Formula & Space group & System & Method & Remark & Result \\
\hline
MnFe$_3$PdNi & Pm, No. 6 & - & LDA & - & density of states within about 0.4 eV of the Fermi level 1.216 states/eV per atom; spin polarisation near the Fermi level -31.31 % \\
La2PtAuZn4 & Amm2 & neutral Au vacancy, 32-atom cell & TM & - & density of states within about 0.4 eV of the Fermi level 0.587 states/eV per atom \\
Zr6N & C2/m & P substituting for N, 1 in 4 & HSE & - & density of states within about 0.4 eV of the Fermi level 0.579 states/eV per atom \\
Zr$_2$Nb$_2$CN & P4mm, No. 99 & - & r2SCAN+SOC & - & density of states within about 0.4 eV of the Fermi level 0.658 states/eV per atom \\
YIrSn & Pnma, No. 62 & - & r²SCAN & - & density of states within about 0.4 eV of the Fermi level 0.511 states/eV per atom \\
Ba$_3$Ni$_2$O$_6$ & I4/mmm, No. 139 & - & HSE & - & density of states within about 0.4 eV of the Fermi level 0.220 states/eV per atom; spin polarisation near the Fermi level 82.09 %; largest spin moment on one atom 1.203 μB \\
Nb$_3$Ir & Pm$\bar{3}$n, No. 223 & Sc-on-Nb substitution (Sc$_{Nb}$), 1 of 24 replaced & r²SCAN & - & density of states within about 0.4 eV of the Fermi level 0.649 states/eV per atom \\
InTe & Fm$\bar{3}$m, No. 225 & - & HSE12s & - & density of states within about 0.4 eV of the Fermi level 0.401 states/eV per atom \\
Sr$_4$Mg$_3$ & Cmmm, No. 65 & Li-on-Mg substitution (Li$_{Mg}$), 1 of 12 replaced & vdW-DF-C09 & - & density of states within about 0.4 eV of the Fermi level 1.004 states/eV per atom \\
NiP$_2$ & Pnnm, No. 58 & - & AM05 & - & density of states within about 0.4 eV of the Fermi level 0.266 states/eV per atom \\
SrCaScAg$_4$Ge$_3$ & I2$_1$2$_1$2$_1$, No. 24 & - & r²SCAN & - & density of states within about 0.4 eV of the Fermi level 0.421 states/eV per atom; energy of mixing from Ca2ScAg4Ge3 and Sr2ScAg4Ge3 in the P-4m2 structure 2.900 meV/atom \\
La$_2$Ir & P$\bar{3}$m1, No. 164 & neutral interstitial La (La$_{i}$), simulation box of 27 atoms & GGA-PBEsol & - & density of states within about 0.4 eV of the Fermi level 0.978 states/eV per atom \\
Ba3In2Sn3 & Cmcm & Cd substituting for Sn (9-fold site), 8.33% Cd & r²SCAN & - & density of states within about 0.4 eV of the Fermi level 0.366 states/eV per atom \\
La$_3$NiAl$_5$ & P31m, No. 157 & neutral Ni antisite on the Al site (Ni$_{Al}$) (9-fold site), simulation box of 27 atoms & HSE12s+SOC & - & density of states within about 0.4 eV of the Fermi level 0.464 states/eV per atom \\
LaYRu$_4$ & F$\bar{4}$3m, No. 216 & - & optPBE-vdW & - & density of states within about 0.4 eV of the Fermi level 1.381 states/eV per atom \\
Hf2TaNbGe2 & Immm & Zr substituting for Hf, 1 in 10 & HSE03 & - & density of states within about 0.4 eV of the Fermi level 0.389 states/eV per atom \\
ScPt$_2$Zn & P4/mmm, No. 123 & neutral Zn antisite on the Pt site (Zn$_{Pt}$), simulation box of 32 atoms & r²SCAN & - & density of states within about 0.4 eV of the Fermi level 0.282 states/eV per atom \\
Sr$_2$Ir$_2$GaGe & P4mm, No. 99 & Zn-on-Ge substitution (Zn$_{Ge}$), 1 of 4 replaced & HSE & - & density of states within about 0.4 eV of the Fermi level 0.341 states/eV per atom \\
Sc2Ni5Cu5 & Pmmm & La substituting for Sc (next to 10 Cu and 8 Ni), 1 in 4 & GGA-PBEsol & - & density of states within about 0.4 eV of the Fermi level 0.688 states/eV per atom \\
ordered Hf$_{0.25}$Ti$_{0.75}$ZrO & P3m1, No. 156 & - & GGA-PBEsol & - & density of states within about 0.4 eV of the Fermi level 0.437 states/eV per atom; shear modulus (Hill average) 92.71 GPa; Young's modulus (Hill average) 237.2 GPa; elastic constant C11 312.6 GPa; elastic constant C12 91.25 GPa; elastic constant C13 123.2 GPa \\
La$_{10}$Sn$_4$O$_3$ & I4/mmm, No. 139 & Bi-on-Sn substitution (Bi$_{Sn}$) (9-fold site), 1 of 8 replaced & r2SCAN+SOC & - & density of states within about 0.4 eV of the Fermi level 0.852 states/eV per atom \\
Sr$_5$Au$_2$Ga & Fmmm, No. 69 & neutral Ga monovacancy (V$_{Ga}$), simulation box of 32 atoms & r²SCAN & - & density of states within about 0.4 eV of the Fermi level 0.754 states/eV per atom \\
Sc8SnSb5 & I-4 & neutral N interstitial, 28-atom cell & HSE & - & density of states within about 0.4 eV of the Fermi level 0.694 states/eV per atom \\
AuCuIn$_2$Sn$_4$ & P3m1, No. 156 & neutral In antisite on the Cu site (In$_{Cu}$), simulation box of 32 atoms & SG4 & doubtful: the cell, or its vacuum, may be too small for this result & density of states within about 0.4 eV of the Fermi level 0.416 states/eV per atom \\
Zr3TiGe2 & Fmm2 & - & rMS-RPBEl & - & density of states within about 0.4 eV of the Fermi level 0.623 states/eV per atom \\
Ca$_4$In$_2$O & I4$_1$/amd, No. 141 & - & GGA-PBEsol & - & density of states within about 0.4 eV of the Fermi level 0.320 states/eV per atom \\
ZrIr$_3$B$_4$ & P6$_3$/m, No. 176 & Hf-on-Zr substitution (Hf$_{Zr}$), 25% Hf substitution & HSE & - & density of states within about 0.4 eV of the Fermi level 0.205 states/eV per atom \\
RuCu3O6 & R-3 & Os substituting for Ru (site 2 of 2), 1 in 4 & LDA & - & density of states within about 0.4 eV of the Fermi level 0.674 states/eV per atom; spin polarisation near the Fermi level 1.00 %; net spin moment of the cell 0.703 μB; largest spin moment on one atom 0.221 μB \\
WMoIrAg & Pmm2, No. 25 & neutral Mo antisite on the W site (Mo$_{W}$) (next to 6 Ag, 2 Ir and 4 W), simulation box of 32 atoms & HSE & - & density of states within about 0.4 eV of the Fermi level 0.586 states/eV per atom \\
YRh$_6$Si$_4$ & P$\bar{6}$m2, No. 187 & Pt-on-Rh substitution (Pt$_{Rh}$) (4-fold site), 1 of 18 replaced & GGA-PBEsol & - & density of states within about 0.4 eV of the Fermi level 0.367 states/eV per atom \\
Y$_5$Sn$_3$ & P6$_3$/mcm, No. 193 & Sb-on-Sn substitution (Sb$_{Sn}$), 1 of 12 replaced & r²SCAN & - & density of states within about 0.4 eV of the Fermi level 0.604 states/eV per atom \\
Ag4Cu3 & R-3m & - & TM & - & density of states within about 0.4 eV of the Fermi level 0.285 states/eV per atom \\